Calculated properties

1. W(110) covered by half a monolayer of O in 3-fold hollow sites with (2×1) periodicity, band of the Hf-Cl stretch of Cl bonded to Hf and W (mixed with the W-O stretch of O bonded to Hf and two W; one mode per cell) at the reacting site after the step HfCl4 → HfCl3* + Cl*, 1.1 nm² cell: PBEsol (remark: not checked against measurements; the product may have lower forms) surface-normal component of the infrared intensity per cell 1.7 km/mol